Computed values

Q: What does r2SCAN+rVV10 give for Cs2TlInBr6 in P21/c?
A: The d$_{NN}$(In–Br) is 2.69 Å, the d$_{NN}$(Tl–Br) is 3.14 Å and the d$_{NN}$(Cs–Br) is 3.62 Å.

Q: What does r²SCAN give for Ni$_{9}$Si$_{2}$Sb in P4/mmm, tetragonal?
A: The C11 is 331 GPa, the C12 is 161 GPa, the C13 is 167 GPa, the C33 is 320 GPa, the C44 is 119 GPa and the C66 is 119 GPa.

Q: What does r²SCAN give for NaCeS$_{2}$ in R-3m, rhombohedral?
A: The incompressibility is 42 GPa.

Q: What does r2SCAN+rVV10 give for Cs$_{2}$Mn$_{3}$S$_{4}$ in Ibam, orthorhombic?
A: The energy separation to the next valence band of the same spin is 0.01 eV.

Q: What does r²SCAN give for Sr$_{5}$Zn$_{2}$Ga$_{5}$ in C2/m, monoclinic?
A: The average net Bader charge per Sr atom is 1.31 e, the average net Bader charge per Zn atom is -0.60 e and the average net Bader charge per Ga atom is -1.07 e.

Q: What does r²SCAN give for W2FeNi6 in C2/m?
A: The unsigned on-site spin magnetic moment (Fe, w/ SOC) is 2.13 μB.

Q: What does r²SCAN give for PtCu$_{6}$Zn$_{2}$ in C2/m, monoclinic?
A: The ε″ (interband, 3 eV) is 7.3 and the ε″ (interband, 5 eV) is 6.5.

Task: estimate the r²SCAN result for Li6GeBr8 in Fm-3m.
Answer: d$_{NN}$(Li–Br) 2.77 Å and d$_{NN}$(Ge–Br) 2.79 Å

Task: estimate the r²SCAN result for Ba$_{2}$Ag$_{4}$AuZn$_{3}$ in P-4m2, tetragonal.
Answer: barium electric field gradient (V$_{zz}$) -1.51 ×10²¹ V/m², barium electric field gradient (EFG) asymmetry parameter 0.94, Ba quadrupolar coupling magnitude 8.64 MHz and highest-frequency Ba NQR line 4.91 MHz

Q: What does r²SCAN give for TaPt$_{6}$Al in P4/mmm, tetragonal?
A: The formation energy from the elements is -0.76 eV atom⁻¹.

Q: What does r2SCAN+U give for KBaPuBr$_{6}$ in P4$_{2}$nm, tetragonal?
A: The distance to the convex hull is 55 meV per atom and the density is 3.96 g cm⁻³.

Q: What does r²SCAN give for CaLaPtZn in Amm2, orthorhombic?
A: The DOS at E$_{F}$ is 0.55 per eV per atom.